DFT results

r2SCAN predicts that a Zn atom (bonded to 4 O; 3.45 Å from the defect) at an O vacancy with one H 2.1 Å away (charge -1; as H on metal; the missing O was bonded to 2 In, 1 Ga and 1 Zn; the metals nearest to the vacant site are In at 1.3 Å, In at 2.1 Å, Ga at 2.3 Å, Zn at 2.7 Å and Ga at 3.4 Å) in non-crystalline InGaZnO4 formed by cooling at 3 kelvin per picosecond (remark: not checked against measurements; a learned potential made the glass; metals trap two of the electrons, and in HSE06 such forms are almost never as stable as charge +1; without the cell's charged background, about 0.2 eV higher per unit of positive charge; with the core hole its sign may differ) has a Zn 1s binding energy shift in the initial-state approximation, relative to the Zn mean in the pristine film of 0.14 eV and an initial-state ΔBE(Zn 1s) vs. the same atom without the defect of -0.01 eV.
ωB97M-V/SMD//B3LYP-D4 predicts that the aqueous cleavage of the Si-O bond of Si(OSiH3)3-OSiH3 (a cluster model of SiO2) by H3PO4 with H3O⁺ (3 further explicit waters, etchant at 1 mol/L, its parts already together, an alternative to the lowest path found, associative path) (remark: this method missed its lab check) has a Gibbs free energy barrier at 25 °C (largest rise from the reactants or any preceding minimum) of 81.3 kJ/mol.